Calculations on a Se substitutional on P in zinc-blende InP (charge +1, atom: P with 4 In at 2.53 to 2.57 Å, 4.2 Å from the defect) with PBEsol ΔSCF on r2SCAN geometries (remark: such values missed their lab check, which had only other elements; one k-point can split like atoms by about 0.3 eV) yield a P 2p binding energy shift with respect to the pristine bulk of 0.27 eV.

Calculations on Sc on Ga's site in zinc-blende GaP [F-43m] (charge 0, atom: P with 3 Ga at 2.35 Å and 1 Sc at 2.51 Å, 2.5 Å from the defect) with PBEsol ΔSCF on r2SCAN geometries (remark: such values missed their lab check, which had only other elements; one k-point can split like atoms by about 0.3 eV) yield a P 2p binding energy shift with respect to the pristine bulk of -0.39 eV.

With HSE06 ΔSCF on r2SCAN geometries, we obtain for the Ti–P complex (Ti_{Si}–P_{Si}) in 4H-SiC (4H polytype, charge +1, on the Si site with 4 C at 1.88 to 1.89 Å, atom: P with 4 C at 1.78 to 1.83 Å, part of the defect) (remark: such values missed their lab check, which had only other elements) a ΔEB(P 2p) relative to P_Si (q = +1) of -0.06 eV.